Ga₂Al₅ in C2/m, no. 12
functional: DFT-LDA
formation energy per atom: 0.01 eV per atom